Simulation summary

Formula & Symmetry & System & Theory & Result \\
\hline
Bi3SbSe6 & P21/m & (010) surface, 4.1 Å film & DFT-PBEsol & mean distance to the nearest neighbour 2.639 Å; distance between the film's outermost nuclei 3.565 Å; shortest distance between two atoms 2.594 Å \\
Hg2Zn3S3Te2 & Cm & - & Stillinger-Weber (force field) & volume 24.9 Å³ per atom \\
GaLuO3 & Cmcm & - & DFT-PBEsol & formation energy -2.76 eV per atom \\
MgPb2S2Se & P3m1 & (11-20) face, 6.1 Å film & EV93 & ionization potential 4.26 eV \\